Simulation summary

Q: What does r2SCAN meta-GGA give for rhombohedral Ca2GePd3 (space group R-3m)?
A: The spectral width of the hyperbolic regime is 0.00 eV and the mean imaginary dielectric constant ε₂ due to interband transitions at wavelengths of 800 to 2500 nm is 42.

Q: What does r2SCAN meta-GGA give for Pt8InGa2 (space group C2/m)?
A: The spectral width of the hyperbolic regime is 0.00 eV and the mean imaginary dielectric constant ε₂ due to interband transitions at wavelengths of 800 to 2500 nm is 48.